Computed values

Ti$_{2}$Ni$_{5}$Pd in C222 | RPA@r2SCAN | mixing enthalpy with respect to I4/mmm TiPd$_{3}$ and I4/mmm TiNi$_{3}$: 38.14 meV per atom